According to HSE06 on r2SCAN+rVV10 geometries, layered hexagonal (held flat) GaN with B on 16.7% of the cation sites (stress-free, one quasi-random Ga40B8N48 cell) (remark: this method missed its lab check) has a computed band gap (counting any defect levels) of 2.9 eV.

According to RPBE//rev-vdW-DF2, Cu2P7 (C2/m, no. 12) (remark: on a k-mesh that can miss the band edges) has a computed band gap of 0.7 eV.

According to DFT (LDA), vacancy-compensated Be-doped Pca2₁ ZrO2, Be on 6.25% of cation sites and vacancies on 3.12% of O sites (cell and ions relaxed to zero stress, single Zr30Be2O62 SQS cell) (remark: not checked against measurements) has a computed band gap (counting any defect levels) of 3.5 eV.

According to DFT (LDA), vacancy-compensated La-doped Pca2₁ Hf0.5Zr0.5O2, La on 6.25% of cation sites and vacancies on 1.56% of O sites (ε_xx = ε_yy = +3% referred to the polar phase's (001) plane, this phase's own lowest-energy orientation, one SQS realization, Hf15Zr15La2O63) (remark: not checked against measurements) has a computed band gap (counting any defect levels) of 3.5 eV.

At the DFT-HSE06 level, wurtzite AlN with 16.7% B and 16.7% Lu on the cation sublattice (cell and ions relaxed to zero stress, single Al32B8Lu8N48 SQS cell) (remark: this method missed its lab check) shows a computed band gap (counting any defect levels) of 4.0 eV.

At the HSE06 on r2SCAN+rVV10 geometries level, (Al,Ti):Hf0.5Zr0.5O2, tetragonal P42/nmc, 12.5% Al plus 6.25% Ti cation-site substitution with compensating vacancies on 3.12% of O sites (cell and ions relaxed to zero stress, single Hf13Zr13Al4Ti2O62 SQS cell) (remark: not checked against measurements) shows a computed band gap (counting any defect levels) of 4.8 eV.

According to DFT-r2SCAN, wurtzite AlN with 8.33% Zn and 4.17% Ta on the cation sublattice (cell and ions relaxed to zero stress, single Al42Zn4Ta2N48 SQS cell) (remark: the same calculation in HSE06 missed its lab check) has a computed band gap (counting any defect levels) of 3.2 eV.

According to HSE06 on r2SCAN+rVV10 geometries, BaZrO3 crystallized in a perovskite lattice (epitaxial (111) film, +2% in-plane biaxial strain, R-3c symmetry) (remark: not checked against measurements) has a computed band gap of 4.5 eV.